Simulation summary

Q: What does GGA-PBEsol give for orthorhombic AgCl2I2LiTl2 in Pmm2, no. 25 (remark: doubtful)?
A: The hole effective mass (harmonic mean over directions) is 0.529 m_0.

Q: What does r²SCAN give for tetragonal Na2Se4SiZn in I-4, no. 82?
A: The hole effective mass (harmonic mean over directions) is 0.572 m_0.

Q: What does GGA-PBEsol give for AgAlO2 in P63/mmc (remark: doubtful)?
A: The hole effective mass (harmonic mean over directions) is 3.018 m_0.

Q: What does GGA-PBEsol give for triclinic ordered LiAl0.5Ga0.5TeSe in P1, no. 1?
A: The hole effective mass (harmonic mean over directions) is 0.444 m_0 and the ΔH_mix relative to Li2AlGaTe4 (Pc) and Li2AlGaSe4 (Pc) is 9.765 meV/atom.

Q: What does r²SCAN give for tetragonal ordered In0.8Al0.2As in I-4, no. 82?
A: The hole effective mass (harmonic mean over directions) is 0.097 m_0.

Task: estimate the HSE12 result for a sheet of monoclinic ordered GaTe0.5Se0.5 in C2/m, no. 12 (1 layer) (remark: doubtful).
Answer: hole effective mass (harmonic mean over directions) 2.574 m_0

Q: What does MS-PBEl give for W2SnS5Te in Cm?
A: The hole effective mass (harmonic mean over directions) is 0.519 m_0.

Q: What does GGA-PBEsol give for trigonal O6PtSrW in P312, no. 149?
A: The hole effective mass (harmonic mean over directions) is 1.571 m_0, the Hill shear modulus is 38.72 GPa, the Young's modulus (Voigt–Reuss–Hill average) is 102.9 GPa, the c11 is 194.8 GPa and the c12 is 108.4 GPa.

Q: What does GGA-PBEsol give for rhombohedral CdPb4STe4 in R-3m, no. 166?
A: The hole effective mass (harmonic mean over directions) is 0.197 m_0, the Hill shear modulus is 20.99 GPa, the Young's modulus (Voigt–Reuss–Hill average) is 55.19 GPa, the c11 is 76.71 GPa and the c12 is 34.37 GPa.

Task: estimate the mTASK result for a sheet of rhombohedral HfS2 in R-3m, no. 166 (1 layer).
Answer: hole effective mass (harmonic mean over directions) 0.293 m_0

Task: estimate the r2SCAN+D3(BJ) result for a sheet of trigonal BrHIY in P-3m1, no. 164 (2 layers).
Answer: hole effective mass (harmonic mean over directions) 1.042 m_0

Q: What does r²SCAN give for triclinic ordered AgGaSe0.75S1.25 in P1, no. 1?
A: The hole effective mass (harmonic mean over directions) is 0.458 m_0 and the ΔH_mix relative to AgGaS2 (Pna21) and AgGaSe2 (Pna21) is 4.934 meV/atom.

Task: estimate the GAM result for monoclinic Cd2Te3Zn in C2, no. 5.
Answer: hole effective mass (harmonic mean over directions) 0.191 m_0

Task: estimate the GGA-PBEsol result for monoclinic Ge2O5Zn in C2/c, no. 15 (remark: doubtful).
Answer: hole effective mass (harmonic mean over directions) 2.376 m_0

Q: What does GGA-PBEsol give for rhombohedral As2AuCs5 in R-3m, no. 166?
A: The hole effective mass (harmonic mean over directions) is 0.626 m_0, the Hill shear modulus is 6.70 GPa, the Young's modulus (Voigt–Reuss–Hill average) is 17.76 GPa, the c11 is 30.08 GPa, the c12 is 14.93 GPa and the c13 is 5.73 GPa.

Task: estimate the HLE16 result for orthorhombic AgRbS2Zn in Cmme, no. 67 (remark: doubtful).
Answer: hole effective mass (harmonic mean over directions) 1.150 m_0

Task: estimate the r²SCAN result for tetragonal GaKPo2 in I4/mcm, no. 140.
Answer: hole effective mass (harmonic mean over directions) 0.513 m_0

Task: estimate the GGA-PBEsol result for orthorhombic AgH4K3 in Imm2, no. 44 (remark: doubtful).
Answer: hole effective mass (harmonic mean over directions) 1.373 m_0

Task: estimate the PBEsol+D3(BJ) result for monoclinic ordered Mg0.5Cd0.5Te0.5Se0.5 in Cc, no. 9.
Answer: hole effective mass (harmonic mean over directions) 0.303 m_0

Task: estimate the r²SCAN result for monoclinic ordered Cs0.5K0.5NaTe in P2_1/m, no. 11.
Answer: hole effective mass (harmonic mean over directions) 1.079 m_0

Q: What does TM give for tetragonal La2Ni2O5 in P4_2/m, no. 84 (remark: doubtful)?
A: The hole effective mass (harmonic mean over directions) is 7.812 m_0.

Q: What does PBEsol+D3(BJ) give for a sheet of ZnTe in R-3m (2 layers)?
A: The hole effective mass (harmonic mean over directions) is 0.214 m_0.

Task: estimate the r2SCAN+rVV10 result for triclinic Cl4Pt2STe in P1, no. 1 (remark: doubtful: two programs disagree under rev-vdW-DF2).
Answer: hole effective mass (harmonic mean over directions) 1.137 m_0

Q: What does r2SCAN+D3(BJ)-ATM give for a sheet of ZrSn4S10 in C2/m (1 layer)?
A: The hole effective mass (harmonic mean over directions) is 0.387 m_0.